Simulation summary

Within DFT (PBEsol), AgBr2I2In in #1 is found to have a static dielectric constant κ of 6.4.
Within DFT (PBEsol), thortveitite-type lutetium pyrosilicate (at p = 16 GPa) is found to have a static dielectric constant κ of 9.8.
Within DFT (r2SCAN), SrAl4S7 (strontium aluminum sulfide) in #15 is found to have a static dielectric constant κ of 9.0.
Within DFT (PBEsol), Na2PbSnCl6 (sodium lead tin chloride) in #146 (uniaxial [0001] strain of -3%) is found to have a static dielectric constant κ of 18.2.
Within DFT (PBEsol), BeZn4Se2Te3 in Cm (remark: doubtful) is found to have a static dielectric constant κ of 10.7.
Br6GeNa2Sr in #146 was studied in DFT (PBEsol), where its static dielectric constant κ equals 11.1.
CaN4Si2Zn in #82 was studied in DFT (PBEsol), where its static dielectric constant κ equals 12.2.
LaLuNb2S8 (lanthanum lutetium niobium sulfide) in #82 was studied in DFT (r2SCAN) (remark: doubtful), where its static dielectric constant κ equals 24.2.